DFT results

| Crystal | System | Theory | Remark | ¹⁷O quadrupolar coupling constant C_Q [MHz] |
|---|---|---|---|---|
| a-InGaZnO₄ (cooling rate 3 K/ps) | O atom (bonded to 2 In and 1 Ga; 2.44 Å from the defect) at an O vacancy holding two H (charge +2; as one H on metal and a hydroxyl; the missing O was bonded to 3 In and 1 Zn; nearest metals In at 2.1 Å, In at 2.1 Å, In at 2.6 Å, Zn at 2.7 Å and Ga at 3.2 Å) | LAK on r2SCAN geometries | such values missed their lab check; a learned potential made the glass | 4.85 |